Simulation summary

Calculations on a surface Co atom (bonded to H and 9 Co; level with the adsorbate-free surface's top heavy atom; one of 2 alike) beside the adsorbed product of the step EtSH → SEt* + H* (EtSH dissociates at a bond to H) on pristine Co(0001) (adsorbed at a surface density of 1.19 × 10¹⁴ per cm²) with PBEsol ΔSCF on r²SCAN+rVV10 geometries (remark: its lab check passed, but had no case like this; its calibration, in a metal, may not carry over; the product may have lower forms; about the mean of a spin-split line) yield a binding energy of the Co 2p3/2 photoemission line (zero at the Fermi level, calibrated using one measured line) of 778.23 eV.

With PBEsol + Landauer transport, we obtain for substitutional Cu on the Mo site at the (112)[1-10] symmetric tilt grain boundary of C11b MoSi2 (solute coverage of 1.22 nm⁻²) (remark: the same calculation in r2SCAN missed its lab check on pure metals' clean boundaries; the functionals differ widely on the added resistance; may not be converged; sensitive to the cell, as the crystal has few channels) an added area-specific resistance vs. the undoped boundary of -2.8 fΩ m², an area-normalized resistance of 10.9 fΩ m², an average electron reflection coefficient of 61.2 % and a Landauer–Büttiker conductance per unit area of 0.05606 ×10¹⁵ S/m².

Calculations on the reaction Ge2H6(g) → GeH3* + GeH3* (dissociative adsorption) at two neighbouring rebonded atoms at a step's foot (bare Ge and bare Ge) on otherwise H-covered Si(001)-(2×1) with SB steps (rebonded) (cell cross-section 4.73 nm² parallel to the surface) with transition-state theory on r²SCAN+rVV10 (remark: this method missed its lab check on barriers) yield a log10 k (s⁻¹) for barrier crossing from the adsorbed state, 800 °C of 9.8 and a log10 k (s⁻¹) for barrier crossing from the adsorbed state, 1000 °C of 10.2.

Calculations on gaseous TeH(NEtMe) (name: (ethylmethylamido)hydridotellurium) with ωB97M-V//ωB97X-D3(BJ) yield a Te 5p AO contribution to the ionized MO (vertical ionization) of 96 % and a r_rms (ionized orbital, vertical ionization) of 1.6 angstrom.

Calculations on an O atom (bonded to 1 In and 2 Ga at 1.84 to 2.18 Å) (the lower in coupling of 2 such) in low-density a-InGaZnO4 model with ρ = 5.53 g·cm⁻³ (no defects, quench #4) with HSE06 on r²SCAN geometries (remark: such values missed their lab check; a learned potential made the glass) yield a ¹⁷O NMR quadrupolar coupling parameter C_Q of 5.56 MHz.

Calculations on a pair of neutral Ni and Kr atoms in vacuum (lowest-lying state found, central collision (b = 0), energy in the centre-of-mass frame) with scalar-relativistic ωB97M-V (remark: not checked against measurements) yield a classical turning point at 1000 eV of 0.582 angstrom and a classical turning point at 3000 eV of 0.4042 angstrom.

Calculations on a freestanding (010)-oriented Hf0.5Zr0.5O2 thin film 6 cation layers thick, cut from the ferroelectric orthorhombic Pca2_1 phase (polar c axis, layer-by-layer Hf/Zr ordering, 3 adsorbed H2O per face per 27 Å² surface unit cell) with HSE06 on r²SCAN+rVV10 geometries (remark: not checked against measurements) yield an energy with respect to the bulk monoclinic (P21/c) phase and isolated H2O at 0 K of -9.3 meV per cation and an E_rel of the parent crystal (reference: bulk monoclinic P21/c) of 66.5 meV per cation.

With r2SCAN meta-GGA, we obtain for InSb (F-43m) (in tension along [111], other stresses relaxed) a Young's modulus E in the linear elastic regime of 71 GPa.

Calculations on one CH4 molecule in amorphous Si4O5N2 (at one cell's lowest site, centred 2.63 Å from the nearest atom of the undisturbed glass, closest contact H to O 2.17 Å, at rest) with r²SCAN+rVV10 (remark: a learned potential made the glass) yield a total Bader charge of the molecule of 0.00 e, a maximum intramolecular bond length d_max of 1.092 angstrom, a maximum displacement d_max of any glass atom of 0.25 angstrom and a deformation energy of the glass of 0.13 eV.

With r²SCAN+rVV10, we obtain for wz-Al0.67Sc0.33N with a cation-site B concentration of 8.33% ((0001) growth plane, -3% biaxial strain, disorder represented by a single quasi-random Al28Sc16B4N48 supercell) an Al effective coordination number of 4.0, a mean bond length at Al sites of 1.880 angstrom, a Sc effective coordination number of 4.0, a mean bond length at Sc sites of 2.062 angstrom, a B effective coordination number of 3.0 and a mean bond length at B sites of 1.498 angstrom.

With ωB97M-V//ωB97X-D3(BJ), we obtain for the gas-phase dissociation Se(SiMe3)Cl⁻ → SeCl + SiMe3⁻ (remark: not checked against measurements) an energy of dissociation at 0 K of 4.25 eV.

With rev-vdW-DF2, we obtain for hexafluorobutadiene adsorbed on bare Rh(111) (not dissociated, surface concentration 1.01E14 cm-2) (remark: the same calculation in r2SCAN+rVV10 missed its lab check) an electronic adsorption energy ΔE_ads, exothermic negative of -2.73 eV.

Calculations on an O atom (bonded to 2 Ga and 1 Zn; 2.93 Å from the defect) at interstitial H (charge -1; as a hydroxyl; nearest metals Zn at 2.3 Å, Ga at 2.5 Å, Ga at 2.5 Å, Zn at 2.6 Å and Zn at 2.8 Å) in amorphous In-Ga-Zn-O (In:Ga:Zn = 2:1:2) with r2SCAN meta-GGA (remark: such values missed their lab check; a learned potential made the glass; metals trap two of the electrons, and in HSE06 such forms are almost never as stable as charge +1) yield a ¹⁷O NMR quadrupolar coupling parameter C_Q of 4.61 MHz and an EFG asymmetry parameter η of 0.42.

Calculations on the reaction IrO(MeCp)* → IrO* + (MeCp)* on Ir(211) with harmonic transition-state theory on rev-vdW-DF2 (remark: this method missed its lab check on barriers) yield a log10 of the forward rate constant in s⁻¹ at 200 °C of 11.2, a log10 of the forward rate constant in s⁻¹ at 300 °C of 11.5, a log10 of the forward rate constant in s⁻¹ at 400 °C of 11.7 and a 300 °C reverse rate constant per site at unit coverages, log10(k/s⁻¹) of 2.2.

Calculations on N on O's site in amorphous In-Ga-Zn oxide (In:Ga:Zn = 5:1:3) (charge -1, as a nitride ion, with N bonded to Zn at 1.97 Å, In at 2.08 Å, In at 2.12 Å, In at 2.26 Å) with r2SCAN meta-GGA (remark: a learned potential made the glass) yield a wavenumber of the highest harmonic normal mode of the defect in a frozen host of 682 cm⁻¹ and a Bader partial charge on that nitrogen of -1.51 e.

Calculations on a single C atom inserted into amorphous Ru50Ta50 (in one cell, at the highest saddle of the easiest endless path, with nearby atoms Ru 1.92, Ru 2.05, Ta 2.07, Ta 2.16 Å away) with r2SCAN meta-GGA (remark: a learned potential made the glass) yield an imaginary vibrational frequency of C in the fixed host (lowest of three modes) of 229 cm⁻¹, a C vibrational frequency (host atoms fixed, middle of three modes) of 626 cm⁻¹ and a highest of the three local vibrational mode (LVM) frequencies of C in the frozen host of 823 cm⁻¹.

Calculations on a freestanding (101)-oriented HfO2 thin film 16 cation layers thick, cut from the ferroelectric orthorhombic Pca2_1 phase (polar axis: c, adsorbates: none, face labels: as-cut polarization) with r²SCAN+rVV10 (remark: this method missed its lab check; the film left that phase as it relaxed, and what it became depends on the search; the phase may yet survive in DFT; a lower form may have been missed) yield a deviation of the cation interplanar spacing d_7,8 from its bulk value (planes indexed from the surface with positive polarization charge) of -9.0 %, a deviation of the cation interplanar spacing d_8,9 from its bulk value (planes indexed from the surface with positive polarization charge) of 11.3 %, a deviation of the cation interplanar spacing d_9,10 from its bulk value (planes indexed from the surface with positive polarization charge) of -12.3 %, a deviation of the cation interplanar spacing d_10,11 from its bulk value (planes indexed from the surface with positive polarization charge) of 12.8 %, a deviation of the cation interplanar spacing d_11,12 from its bulk value (planes indexed from the surface with positive polarization charge) of -13.8 % and a deviation of the cation interplanar spacing d_12,13 from its bulk value (planes indexed from the surface with positive polarization charge) of 14.7 %.

Calculations on an O vacancy in a stack of monoclinic HfO2(010) between Mo(110) electrodes with 5.6 more O per nm² (7.3 Å from the electrode's outer plane at interface 2, in the monoclinic HfO2, at a site bonded to 3 Hf, 9.4×10¹³ per cm²) with r2SCAN meta-GGA (remark: one site in one model; another charge is nearly as low) yield a charge state q(EF = EF,electrode) of 0.00 e, a number of electrons the electrode gains from the defect, from Bader analysis of 0.00 and a shortest Hf···Hf distance across the vacancy site of 3.31 angstrom.

Calculations on aluminum-doped Hf0.5Zr0.5O2 in the polar Pca2_1 phase, Al on 6.25% of cation sites with compensating V_O on 1.56% of O sites (in-plane lattice fixed to the polar phase's (111) plane at -1% biaxial strain, most stable orientation of this phase, one Hf15Zr15Al2O63 special quasirandom structure) with HSE06 on r²SCAN+rVV10 geometries (remark: not checked against measurements) yield a highest occupied state relative to that of the polar Pca2_1 film (anion alignment) of 0.00 eV and a lowest unoccupied level relative to that of the polar Pca21 film, aligned at the anions of 0.00 eV.

Calculations on interstitial O solute at the asymmetric 53° boundary with planes (12 -10 -2 3) and (-4 -6 10 13) in hcp Ru (MLFF-screened site, rank 118 out of 161 counting from the most stable, areal solute concentration 0.77 atoms/nm²) with LAK + Landauer transport (remark: the same calculation in r2SCAN missed its lab check on pure metals' clean boundaries) yield an added area-specific resistance vs. the undoped boundary of 0.061 fΩ m², an area-normalized resistance of 0.857 fΩ m², a R̄ (incident from the (12 -10 -2 3) grain) of 54.2 %, a R̄ (incident from the (-4 -6 10 13) grain) of 61.1 % and a Landauer–Büttiker conductance per unit area of 0.6728 ×10¹⁵ S/m².

Calculations on wz-GaN with a cation-site Sc concentration of 25% ((0001) thin film under +3% biaxial strain, one quasirandom Ga36Sc12N48 supercell, monodomain state) with r²SCAN+rVV10 (remark: not checked against measurements) yield a stiffness coefficient C11 of 268 GPa, a stiffness coefficient C12 of 113 GPa, a stiffness coefficient C13 of 108 GPa, a stiffness coefficient C33 of 210 GPa and a stiffness coefficient C44 of 93 GPa.

With rev-vdW-DF2, we obtain for the reaction Hacac* → acac* + H* on Si-terminated MnP-type RhSi(011) (axes b < a < c) (Hacac: acetylacetone (enol), acac: acetylacetonate) (remark: this method missed its lab check; the barrier may be too low, as DFT didn't follow the whole path) an activation barrier relative to the adsorbed reactant of 0.42 eV and an Ea,app (from the gas-phase reactant) of -1.01 eV.

Calculations on a Ru_i center in Si (charge +1, spin 1/2, about D2d symmetry, nucleus: Si with 4 Si at 2.35 Å, 5.95 Å from the atom with the most spin, mean of 4 alike) with DD-PBE0 on HSE06 geometries yield a Voronoi spin population of the atom of 0.006 electrons.

With HSE06 + transition-state theory with r²SCAN prefactors, we obtain for an O vacancy binding two H atoms in amorphous In-Ga-O (In:Ga = 1:1) (averaged over sites) (remark: a learned potential made the glass; not checked against measurements; a larger cell would probably lower r2SCAN's barrier at some sites) a lg of the lowest-barrier 2 metal–H → H2 rate in s⁻¹, 0 charge state, 100 °C of -6.0, a lg of the lowest-barrier 2 metal–H → H2 rate in s⁻¹, 0 charge state, 250 °C of -0.4 and a lg of the lowest-barrier 2 metal–H → H2 rate in s⁻¹, 0 charge state, 400 °C of 2.7.